| crystal | symmetry | theory | remark | energy relative to the P4/nmm ordering [meV atom⁻¹] |
|---|---|---|---|---|
| tetragonal cobalt aluminum germanide (CoAlGe) | I-4m2 | MACE-MPA-0 (machine-learned potential) | - | -48.47 |
| PtSiGe | I-4 | DFT (LDA) | doubtful: it includes the strain energy of another functional's geometry | 18.92 |